We ran PBEsol on the tetragonal MoGeSi(100) surface (I4mm, No. 107) (4.9 Å film) (remark: doubtful: it includes the strain energy of another functional's geometry) and found that its surface energy σ is 2.37 J/m².

When the monoclinic NbP2(100) surface (C2/m, No. 12) (3.9 Å film) is calculated with rev-vdW-DF2, the surface energy σ is 2.30 J/m².

We ran PBEsol on the rhombohedral MoVC2(10-10) surface (R-3m, No. 166) (5.2 Å film) and found that its surface energy σ is 3.02 J/m².

When the orthorhombic HgSO4(100) surface (Pmn2_1, No. 31) (6.6 Å film) is calculated with PBE (remark: doubtful: it includes the strain energy of another functional's geometry), the surface energy σ is 0.24 J/m².

When the tetragonal Al2NiRh(110) surface (P4/mmm, No. 123) (8.4 Å film) is calculated with LDA (remark: doubtful: it includes the strain energy of another functional's geometry), the surface energy σ is 1.99 J/m².

When the (11-20) surface of CdHgZnSe3 (P3m1) (4.3 Å film) is calculated with PBE, the surface energy σ is 0.15 J/m².

We ran PBE on the cubic CoAl3(111) surface (Pm-3m, No. 221) (10.8 Å film) (remark: doubtful: it includes the strain energy of another functional's geometry) and found that its surface energy σ is 0.69 J/m².

We ran BLYP on the orthorhombic MgLi2(100) surface (Cmcm, No. 63) (9.8 Å film) and found that its surface energy σ is 0.47 J/m².

When TaC (phase not stated) is measured, the mean surface energy is 1.29 J/m² (1373 K). When the WC-type TaC(11-20) surface (P-6m2, No. 187) (9.1 Å film) is calculated with LDA (remark: doubtful: it includes the strain energy of another functional's geometry), the surface energy σ is 2.97 J/m².

We ran LDA on the InSb(110) surface (9.3 Å film) (remark: doubtful: it includes the strain energy of another functional's geometry) and found that its surface energy σ is 0.54 J/m².

Experiment gives TiO2 (anatase, I41/amd) a mean surface energy of 0.7 J/m². We ran PBE+U on a (110) slab of anatase (TiO2) (5.3 Å film) (remark: doubtful: it includes the strain energy of another functional's geometry) and found that its surface energy σ is 1.26 J/m².

We ran WC on the rhombohedral Sn2Pb3S4Se(11-20) surface (R3m, No. 160) (6.4 Å film) (remark: doubtful: it includes the strain energy of another functional's geometry) and found that its surface energy σ is 0.57 J/m².

When the rock-salt ZrN(001) surface (6.9 Å film) is calculated with SevenNet-l3i5 (machine-learned potential), the surface energy σ is 1.22 J/m².

When the (100) surface of KAuS (Cmcm) (6.3 Å film) is calculated with r²SCAN+D4, the surface energy σ is 0.28 J/m².

We ran r²SCAN on the orthorhombic ZnHg3MgTe5(100) surface (Imm2, No. 44) (6.8 Å film) (remark: doubtful: it includes the strain energy of another functional's geometry) and found that its surface energy σ is 0.24 J/m².

When the monoclinic Cu2Pt(100) surface (C2/m, No. 12) (7.9 Å film) is calculated with PET-MAD-S 1.6 (machine-learned potential), the surface energy σ is 2.04 J/m².

When the layered α-AlLiO2(11-20) surface (7.1 Å film) is calculated with PBE, the surface energy σ is 2.04 J/m².

When the tetragonal FeLiO2(001) surface (I4_1/amd, No. 141) (6.1 Å film) is calculated with CHGNet 0.3.0 (machine-learned potential), the surface energy σ is 0.61 J/m².

When the tetragonal La2Sb(100) surface (I4/mmm, No. 139) (7.0 Å film) is calculated with PET-MAD-S 1.6 (machine-learned potential), the surface energy σ is 0.86 J/m².

When the cubic TiMo(110) surface (Pm-3m, No. 221) (4.4 Å film) is calculated with PET-OMat-S (machine-learned potential), the surface energy σ is 1.97 J/m².

When the monoclinic ZnGeN2(010) surface (P2_1/c, No. 14) (6.4 Å film) is calculated with PBEsol, the surface energy σ is 1.43 J/m².

When the orthorhombic CuCoO4(100) surface (Cmmm, No. 65) (9.1 Å film) is calculated with revPBE (remark: doubtful: it includes the strain energy of another functional's geometry), the surface energy σ is 0.65 J/m².

We ran r²SCAN on the L10 NiCu(110) surface (5.2 Å film) and found that its surface energy σ is 2.24 J/m².

When the monoclinic VTiGe2Si2(100) surface (C2, No. 5) (6.3 Å film) is calculated with revPBE (remark: doubtful: it includes the strain energy of another functional's geometry), the surface energy σ is 1.46 J/m².

We ran WC on the B20 AlPt(001) surface (9.8 Å film) (remark: doubtful: it includes the strain energy of another functional's geometry) and found that its surface energy σ is 1.70 J/m².

When the (11-20) surface of GaInPSb (R3m) (8.5 Å film) is calculated with LDA (remark: doubtful: it includes the strain energy of another functional's geometry), the surface energy σ is 0.68 J/m².

When the rhombohedral CsGeCl3(11-20) surface (3.9 Å film) is calculated with SevenNet-l3i5+D3(BJ) (machine-learned potential), the surface energy σ is 0.17 J/m².

When the tetragonal InAgSe2(110) surface (8.6 Å film) is calculated with PET-OMat-S (machine-learned potential), the surface energy σ is 0.26 J/m².

When the orthorhombic VTaP2(100) surface (Imm2, No. 44) (8.0 Å film) is calculated with MACE-MPA-0 (machine-learned potential), the surface energy σ is 2.33 J/m².

We ran PBEsol on the rhombohedral Zn5S2Se2Te(11-20) surface (R3m, No. 160) (6.0 Å film) and found that its surface energy σ is 0.37 J/m².

We ran MACE-MPA-0 (machine-learned potential) on the rhombohedral TaVC2(10-10) surface (R-3m, No. 166) (3.5 Å film) and found that its surface energy σ is 2.58 J/m².

We ran revPBE on the (001) surface of SrSi2 (P4332) (4.9 Å film) (remark: doubtful: it includes the strain energy of another functional's geometry) and found that its surface energy σ is 0.76 J/m².